Q: What does r²SCAN give for Zn substituting for Si in CaNi3Si2 [P6/mmm] (1 in 12)?
A: The unit-cell edge length a is 5.180 angstrom, the c lattice constant is 3.583 angstrom, the avg. dopant–NN distance (6 neighbors) is 2.411 angstrom and the lattice volume change on a per-atom basis is 0.590 %.

Q: What does PBEsol give for a (0001) film of YbAl<sub>2</sub>Ge<sub>2</sub> (ytterbium aluminum germanide) (with a thickness of about 14 Å)?
A: The unit-cell edge length a is 4.174 angstrom, the average nearest-neighbor distance is 2.575 angstrom and the distance between the outermost atomic planes is 11.27 angstrom.

Task: estimate the r²SCAN result for a substitutional P impurity at the N site (site 2 of 6) in Hf<sub>6</sub>ZrCN<sub>6</sub> [Cm] (1-in-18 replacement).
Answer: unit-cell edge length a 5.617 angstrom, b-axis lattice constant 3.246 angstrom, c lattice constant 18.65 angstrom, avg. dopant–NN distance (6 neighbors) 2.454 angstrom and lattice volume change on a per-atom basis 2.478 %

Task: estimate the r²SCAN result for CaInF<sub>6</sub> (calcium indium fluoride) [Fm-3m].
Answer: unit-cell edge length a 8.624 angstrom, D<sub>calc</sub> 2.784 g/cm3, average nearest-neighbor distance 2.091 angstrom and shortest interatomic distance 2.070 angstrom